First-principles data

Task: estimate the DFT (r2SCAN) result for Hf₃BN₂ [Immm, No. 71] (remark: 96% if the elements aren't told apart).
Answer: Wulff area fraction of the main facet family 62 %

Q: What does DFT (r2SCAN) give for Sc5As4S [Immm] (remark: 100% if the elements aren't told apart)?
A: The Wulff area fraction of the main facet family is 67 %.

Q: What does DFT (r2SCAN) give for Hf4ZrN5 [I4/m] (remark: 100% if the elements aren't told apart)?
A: The Wulff area fraction of the main facet family is 67 %.

Q: What does DFT (r2SCAN) give for ZrOsAl [Amm2, No. 38] (remark: 37% if the elements aren't told apart)?
A: The Wulff area fraction of the main facet family is 22 %.